Simulation summary

Al4PN3 (P-43m)
functional: PET-OMat-S (machine-learned potential)
aggregate compressional wave velocity VP: 9.525 km s⁻¹
transverse sound velocity vt of the polycrystalline aggregate: 5.324 km s⁻¹
elastic Debye temperature θD: 753.3 K

CsNbO3 (Pm-3m)
functional: DFT-PBEsol
aggregate compressional wave velocity VP: 7.163 km s⁻¹
transverse sound velocity vt of the polycrystalline aggregate: 4.236 km s⁻¹
elastic Debye temperature θD: 582.8 K

InN (indium nitride) (No. 216)
functional: GFN1-xTB (tight binding)
aggregate compressional wave velocity VP: 4.391 km s⁻¹
transverse sound velocity vt of the polycrystalline aggregate: 2.233 km s⁻¹
elastic Debye temperature θD: 287.5 K
experiment: InN (P63mc): Debye temperature 660 K (298 K)

Ti2CrN3 (No. 71)
functional: DFT-PBEsol
aggregate compressional wave velocity VP: 9.528 km s⁻¹
transverse sound velocity vt of the polycrystalline aggregate: 5.540 km s⁻¹
elastic Debye temperature θD: 879.9 K

ordered Al0.25Ga0.75Sb0.25As0.75 (No. 160)
functional: DFT-r2SCAN
aggregate compressional wave velocity VP: 4.993 km s⁻¹
transverse sound velocity vt of the polycrystalline aggregate: 2.922 km s⁻¹
elastic Debye temperature θD: 333.0 K

Al4B2P5N (P1)
functional: PET-MAD-S 1.6 (machine-learned potential)
aggregate compressional wave velocity VP: 8.874 km s⁻¹
transverse sound velocity vt of the polycrystalline aggregate: 5.311 km s⁻¹
elastic Debye temperature θD: 702.3 K

cubic SrTiO3 (Pm-3m)
functional: DFT-PBE
aggregate compressional wave velocity VP: 7.970 km s⁻¹
transverse sound velocity vt of the polycrystalline aggregate: 4.677 km s⁻¹
elastic Debye temperature θD: 669.5 K
experiment: longitudinal speed of sound 8.029 km/s (perovskite, 298 K, Hill average of single-crystal elastic constants, ultrasonic pulse), transverse speed of sound 4.78 km/s (perovskite structure, polycrystal), Debye temperature 689.6 K (perovskite, cubic, 298 K, from elastic constants, Hill average of single-crystal constants, ultrasonic pulse)

cubic strontium stannate (No. 221)
functional: DFT-PBE
aggregate compressional wave velocity VP: 6.554 km s⁻¹
transverse sound velocity vt of the polycrystalline aggregate: 3.804 km s⁻¹
elastic Debye temperature θD: 523.1 K

B1 magnesium oxide
functional: PBE+D3
aggregate compressional wave velocity VP: 9.611 km s⁻¹
transverse sound velocity vt of the polycrystalline aggregate: 6.057 km s⁻¹
elastic Debye temperature θD: 934.9 K
experiment: longitudinal speed of sound 9.67 km/s (rock salt, 300 K, Hill average of single-crystal constants, ultrasonic pulse), transverse speed of sound 5.76 km/s (293 K), Debye temperature 946 K (periclase, single crystal)

ordered AlAs0.25P0.25Sb0.5 (No. 6)
functional: PET-OMAD-S+D3(BJ) (machine-learned potential)
aggregate compressional wave velocity VP: 5.278 km s⁻¹
transverse sound velocity vt of the polycrystalline aggregate: 2.879 km s⁻¹
elastic Debye temperature θD: 330.0 K

SnS2 (tin disulfide) (No. 227)
functional: DFT-r2SCAN
aggregate compressional wave velocity VP: 4.451 km s⁻¹
transverse sound velocity vt of the polycrystalline aggregate: 2.639 km s⁻¹
elastic Debye temperature θD: 303.0 K

GaB3P4 (No. 215)
functional: PET-MAD-S 1.6 (machine-learned potential)
aggregate compressional wave velocity VP: 9.162 km s⁻¹
transverse sound velocity vt of the polycrystalline aggregate: 5.692 km s⁻¹
elastic Debye temperature θD: 782.6 K

SnSi2Ge3 (No. 36)
functional: DFT-PBE
aggregate compressional wave velocity VP: 5.249 km s⁻¹
transverse sound velocity vt of the polycrystalline aggregate: 3.174 km s⁻¹
elastic Debye temperature θD: 361.1 K

Mn3MgC (No. 221)
functional: PET-OMat-S (machine-learned potential)
aggregate compressional wave velocity VP: 6.101 km s⁻¹
transverse sound velocity vt of the polycrystalline aggregate: 3.460 km s⁻¹
elastic Debye temperature θD: 503.4 K

tiemannite (mercury selenide)
functional: DFT-PBE
aggregate compressional wave velocity VP: 2.851 km s⁻¹
transverse sound velocity vt of the polycrystalline aggregate: 1.359 km s⁻¹
elastic Debye temperature θD: 145.1 K
experiment: Debye temperature 151 K (zincblende, from elastic constants, low-temperature limit)

Sn2GeN4 (No. 11)
functional: DFT-PBEsol
aggregate compressional wave velocity VP: 5.768 km s⁻¹
transverse sound velocity vt of the polycrystalline aggregate: 2.675 km s⁻¹
elastic Debye temperature θD: 362.4 K